DFT results

According to r²SCAN+rVV10, Al,Mo-codoped polar orthorhombic Hf0.5Zr0.5O2 (Pca2₁) with 12.5% Al and 6.25% Mo on the cation sites (zero stress, single Hf13Zr13Al4Mo2O64 SQS cell, homogeneous polarization switching with polar and spacer layers interchanged) (remark: not checked against measurements; another path to the same state is lower) has an activation barrier for ferroelectric switching of 19.4 meV per formula unit. According to GGA-PBEsol, Zn and Ge co-doped wurtzite GaN (4.17% and 4.17% of cation sites, respectively) (no applied stress, one quasirandom Ga44Zn2Ge2N48 supercell, lowest-energy route found for polarity inversion of 48 f.u., path unconstrained) (remark: not checked against measurements) has an activation barrier for ferroelectric switching of 113.1 meV per formula unit. At the HSE06 on r²SCAN+rVV10 geometries level, Pca2₁ HfO2 with 6.25% La on cation sites, compensated by vacancies on 1.56% of O sites ((001) film with εxx = εyy = -1% in the film plane, one Hf30La2O63 SQS supercell, all polar units switched together via the tetragonal phase) (remark: not checked against measurements; the tetragonal structure is distorted) shows an activation barrier for ferroelectric switching of 68.5 meV per formula unit. At the r²SCAN+rVV10 level, the polar Pca2₁ phase of Hf0.5Zr0.5O2 doped with N on 3.12% of anion sites and compensated by vacancies on 1.56% of O sites ((111) film, -2% biaxial strain, one Hf16Zr16O61N2 SQS, lowest-barrier unconstrained switching path found, 32 f.u.) (remark: not checked against measurements) shows an activation barrier for ferroelectric switching of 34.1 meV per formula unit.